First-principles data

crystal	symmetry	system	functional	remark	result
ScHf₅N₆	C2/m	-	r²SCAN	-	density of states N(E) averaged over approximately EF ± 0.4 eV 0.288 states/eV per atom
Ti₄CuAl₃ (112̄0)	R3m	5.7 Å film	PET-OMAD-S (machine-learned potential)	doubtful: the cells may differ in a second way, such as a distortion that only some of them made, so their differences needn't come from the stated change	surface formation energy 1.61 J m⁻²
V₃Mo₃B₄	C2	-	HLE17	-	density of states N(E) averaged over approximately EF ± 0.4 eV 0.494 states/eV per atom
Cs₂AgCuO₄ (0 1 0)	Amm2	10.4 Å film	r²SCAN	-	calculated band gap Eg 1.10 eV
Cs2NaNbOF5	I4mm	neutral Na interstitial, 30-atom cell, from the pure elements	PET-MAD-S 1.6 (machine-learned potential)	-	formation enthalpy 1.65 eV
CsK₂HSe₂O₈	Cm	-	GGA-PBEsol	-	E_f -1.32 eV per atom
Ti₄GaAlN₂ (112̄0)	P6̄m2	4.5 Å film	HSE	doubtful: it includes the strain energy of another functional's geometry	surface formation energy 2.29 J m⁻²
beta-TcCl₃	-	-	r2SCAN+D3(BJ)	-	density of states N(E) averaged over approximately EF ± 0.2 eV 0.830 states/eV per atom
Ge₂SnF₈	C2/m	O substitutional on F (OF) (site 3 of 3), 1 in 24	HSE	doubtful	calculated maximum gap around the Fermi energy 2.146 eV
Ge₄SSe₂Te	Pm	sheet, 3 layers	r2SCAN+rVV10	doubtful	electron affinity 3.58 eV
CoNiCu₆ (112̄0)	P3m1	3.7 Å film	r²SCAN	-	mean NN distance 2.386 Å; geometric slab thickness excluding atomic radii 2.410 Å; shortest nearest-neighbor distance 2.151 Å
SrAg₄	Fmmm	-	GGA-PBEsol	-	atomic volume 22.3 Å³/atom
CsBrF	I4/mmm	-	SevenNet-l3i5 (machine-learned potential)	-	VRH shear modulus G 5.71 GPa; VRH-averaged elastic modulus E 14.95 GPa; second-order elastic constant C11 18.54 GPa; second-order elastic constant C12 7.36 GPa; second-order elastic constant C13 9.26 GPa; second-order elastic constant C33 34.66 GPa
Ga₂In₄AsSb₅	Pmm2	-	r²SCAN	-	E_f -0.25 eV per atom
4H-SiC	-	B substitutional on C (BC) (site 2 of 2), 1 in 16	PBEsol+D3	doubtful	substitution energy 2.01 eV
NaSr₃Sb₂H (1 0 0)	Immm	4.7 Å film	HISS	-	calculated smallest direct gap 1.527 eV